Computed values

## NaSrIn3P4 (P-43m, #215), +3% biaxial strain in the (001) plane, other dimensions held
r²SCAN results
mean nearest-neighbor separation: 2.705 Å
shortest Na–neighbor distance in the first coordination shell: 2.644 Å
d_max from Na to its first coordination shell: 2.644 Å

## PbZnTe2 (R-3m, #166), on the lattice of PbCdTe2
PBEsol results
mean nearest-neighbor separation: 3.041 Å
mean Zn-site bond distance (CN = 6): 2.964 Å

## ZrTa5C6 (P-3m1, #164), +2% uniaxial strain along [11-20], other dimensions held
r²SCAN results
mean nearest-neighbor separation: 2.238 Å
shortest C–neighbor distance in the first coordination shell: 2.222 Å
d_max from C to its first coordination shell: 2.343 Å

## CoIr3 (Pmmm, #47), on the lattice of CoCu3
PBEsol results
mean nearest-neighbor separation: 2.437 Å
mean Ir-site bond distance (CN = 12): 2.511 Å

## PtPdGeSi (Pmc21, #26), +1.6% uniaxial strain along [001], other dimensions held
r²SCAN results
mean nearest-neighbor separation: 2.469 Å
shortest Pt–neighbor distance in the first coordination shell: 2.487 Å
d_max from Pt to its first coordination shell: 2.970 Å

## Co2NiAl (Pmmm, #47), on the lattice of Co2PtAl
PBEsol results
mean nearest-neighbor separation: 2.503 Å
mean Ni-site bond distance (CN = 12): 2.568 Å

## WNbS4 (P-6m2, #187), on the lattice of WVS4
PBE+D3(BJ) results
mean nearest-neighbor separation: 2.417 Å
mean Nb-site bond distance (CN = 6): 2.431 Å

## TiVO4 (P-421m, #113), +3% biaxial strain in the (100) plane, other dimensions held
PBEsol results
mean nearest-neighbor separation: 1.884 Å
shortest V–neighbor distance in the first coordination shell: 1.864 Å
d_max from V to its first coordination shell: 2.029 Å

## BiSbO4 (Cmmm, #65), on the lattice of BiVO4
r²SCAN results
mean nearest-neighbor separation: 1.984 Å
mean Sb-site bond distance (CN = 6): 1.965 Å

## CdSiO3 (C2/m), on the lattice of HgSiO3
PBE+D3(BJ) results
mean nearest-neighbor separation: 1.767 Å
mean Cd-site bond distance (CN = 5): 2.303 Å

## In4O4SSe (Pmmm, #47), +2% biaxial strain in the (001) plane, other dimensions held
PBEsol results
mean nearest-neighbor separation: 2.295 Å
shortest In–neighbor distance in the first coordination shell: 2.195 Å
d_max from In to its first coordination shell: 2.241 Å

## PbCd2S3 (Cc), -3.6% uniaxial strain along [010], other dimensions held
PBEsol results
mean nearest-neighbor separation: 2.528 Å
shortest Cd–neighbor distance in the first coordination shell: 2.485 Å
d_max from Cd to its first coordination shell: 2.513 Å